Simulation summary

crystal; space group; case; method; γ_surf [J/m²]
(110) La5Si4 surface; P41212; top layer a half layer of La, then 2 Si; r²SCAN; 0.9